| formula | space group | system | functional | remark | result |
|---|---|---|---|---|---|
| Sc2IrAl | Fm-3m | Ta substituting for Sc, 1 in 16 | PBEsol | - | substitutional energy 1.16 eV |
| intermetallic VCo3 | - | (0001) film, ≈14 Å thick, Co → Fe substitution at the outermost Co sites | PBEsol | doubtful | average nearest-neighbor distance 2.419 Å; vertical distance between the top and bottom atoms 12.03 Å; nearest-neighbor distance between a substituted site and the rest of the film 2.454 Å |
| ZrSiO4 (zirconium(IV) silicate) | I41/amd | vanadium at the silicon position, 1-in-8 replacement | DD-r2SCANH | - | calculated highest occupied to lowest unoccupied eigenvalue gap 3.999 eV; total magnetic moment per cell 1 μB; maximum local spin moment 0.781 μB |
| AlB2-type magnesium diboride | - | scandium at the magnesium position (Sc_{Mg}), 1-in-24 replacement | r2SCAN | - | mean density of states in a window of roughly ±0.4 eV centred on E_F 0.208 states/eV per atom |